Ba2Te3 (I41/amd)
functional: r2SCAN+rVV10
enthalpy of formation: -1.63 eV atom⁻¹

Ge4Ti5 (P41212)
functional: r2SCAN meta-GGA
enthalpy of formation: -0.73 eV atom⁻¹

BFe2GaO5 (Pbam)
functional: r2SCAN+U
enthalpy of formation: -2.04 eV atom⁻¹

I2S2Zr (P-1)
functional: r2SCAN+rVV10
enthalpy of formation: -1.11 eV atom⁻¹